formula & space group & system & functional & theoretical energy band gap [eV] & measured \\
\hline
Ag4SnSiS2Te4 & Cm & +1.2% [010] uniaxial strain & DFT-HSE06 & 0.81 & - \\
FePt & Pmma & - & DFT (LDA) & 0.00 & FePt (P4/mmm): band gap 0 eV (metallic, no gap) \\
SrCuTeO6 & P-31m & - & PBEsol+D3(BJ) & 0.00 & - \\
GeO2 & I41/amd & - & HSE06@PBE & 4.16 & GeO2 (rutile, P42/mnm): optical gap 5.35 eV (direct-allowed transition) \\